Within DFT-r2SCAN, BaAl2ZrO6 (P-3m1) (remark: doubtful) is found to have an average of the 6 shortest interatomic distances from the Ba site of 2.592 angstrom.